Calculated properties

With r²SCAN, we obtain for Cl substituting for Sc at the Σ3 (112)[1-10] symmetric tilt grain boundary in L12 Al3Sc (areal solute density 0.61 atoms/nm²) (remark: not checked against measurements) a segregation energy at the most favorable site relative to the corresponding bulk Al3Sc site, negative if segregating of -2.00 eV.